First-principles data

formula; space group; case; functional; remark; result
the reaction AlFI3* → AlFI2* + I* on Al/Rh-terminated RhAl(110); -; -; harmonic transition-state theory on r2SCAN+rVV10//rev-vdW-DF2; "the same calculation in rev-vdW-DF2 missed its lab check on barriers; an adsorbate has partly split; the barrier may be too low, as DFT didn't follow the whole path"; "log10 of the forward rate constant in s⁻¹ (200 °C) 9.6; log10 of the forward rate constant in s⁻¹ (300 °C) 10.1; log10 of the forward rate constant in s⁻¹ (400 °C) 10.5"
beta-Si3N4; P63/m; vacancy of Si, charge 0, spin 1, about Cs symmetry, nucleus: N with 2 Si at 1.70 to 1.71 Å, with the most spin, mean of 2 alike; HSE06 hybrid DFT; -; "isotropic ¹⁴N hyperfine coupling a 11.6 MHz; axial ¹⁴N hyperfine coupling b (A∥ = a + 2b) 18.6 MHz; quadrupole coupling eQVzz/h of ¹⁴N 5.68 MHz; field-gradient asymmetry η 0.56; net spin on the atom (in its Voronoi cell) 0.819 electrons; net s spin on the atom (in its PAW sphere) 0.018 electrons"
otherwise H-saturated Si(110); -; reaction GeCl4(g) → GeCl3* + Cl* (dissociative adsorption) at two top atoms that surface each other across a trough (bare Si and bare Si), 1.25 nm² supercell; transition-state theory on HSE06-D3(BJ)//r2SCAN+rVV10; r2SCAN+rVV10 missed its lab check on barriers; "log10 of the rate of crossing the barrier in s⁻¹ (from the gas at 1 Torr, per free site, 600 °C) 4.3; log10 of the rate of crossing the barrier in s⁻¹ (from the gas at 1 Torr, per free site, 800 °C) 4.0; log10 of the rate of crossing the barrier in s⁻¹ (from the gas at 1 Torr, per free site, 1000 °C) 3.9; log10 of the rate constant of crossing the barrier in s⁻¹ (from the adsorbed state, 400 °C) 12.2; log10 of the rate constant of crossing the barrier in s⁻¹ (from the adsorbed state, 600 °C) 12.4; log10 of the rate constant of crossing the barrier in s⁻¹ (from the adsorbed state, 800 °C) 12.4"
IrCl(CO)3(a) + Zn(C2H5)(a) → Zn(C2H5)Cl(a) + Ir(CO)3(a) on an Ir(111) surface; -; -; r2SCAN+rVV10//rev-vdW-DF2; "the same calculation in rev-vdW-DF2 missed its lab check; no saddle, and the path may rise further"; energy of the proposed path's top above the separately adsorbed reactants 0.16 eV
bare (0001) face of ruthenium; -; "reaction Hf(NMe2)4 → Hf(NMe2)3* + NMe2* (Hf(NMe2)4 = tetrakis(dimethylamido)hafnium) at a full inhibitor layer of CF3COOH (bound by CF3COOH → C2O2F3* + ½ H2; 6.3 per nm²), surface cell area 1.57 nm², p = 10 Pa"; transition-state theory on rev-vdW-DF2//r2SCAN+rVV10; "not checked against measurements; from a constrained structure, not a true saddle; its electronic state is in doubt; the adsorbed precursor is ionized, so this holds only at about one per cell; the inhibitors move aside, over an unknown barrier; with estimated vibrations"; log10 of the rate constant of the reaction from the adsorbed state in s⁻¹ (250 °C) -54.2
interstitially incorporated Sn in amorphous TiSi; -; optimized from starting points in the largest free-volume pockets, avg. over sites; RPBE on r2SCAN geometries; "the same calculation in r2SCAN missed its lab check; a learned potential made the glass; other atoms move most in some hops; single hops understate the barrier to diffusion"; "barrier of the easiest single hop 1.57 eV; solution energy at the easiest hop's saddle (against bulk Sn) 2.88 eV"
monoclinic (P21/c) ZrO2 with Al on 6.25% of the cation sites, Ge on 3.12% of the cation sites and compensating vacancies on 1.56% of the O sites; -; stress-free, one quasi-random Zr29Al2GeO63 cell; r2SCAN+rVV10; not checked against measurements; "shortest edge of the pseudocubic cell 5.106 Å; middle edge of the pseudocubic cell 5.148 Å; longest edge of the pseudocubic cell 5.331 Å"
an intermediate of the gas-phase ligand exchange Ni(CH2CHCH2)Cp + AlI3 → NiCpI + Al(CH2CHCH2)I2; -; singlet, with both the old and the new bonds; PW6B95-D3(BJ)//ωB97X-D3(BJ); not checked against measurements; enthalpy at 298 K relative to the separated reactants -90.6 kJ/mol